Simulation summary

## La2Ni3Si6 (Cmmm)
r²SCAN results
interband contribution to ε$_{2}$ at 0.5 eV: 33
interband contribution to ε$_{2}$ at 0.75 eV: 34
interband contribution to ε$_{2}$ at 1 eV: 33
interband contribution to ε$_{2}$ at 1.25 eV: 24
interband contribution to ε$_{2}$ at 1.5 eV: 18
interband contribution to ε$_{2}$ at 2 eV: 16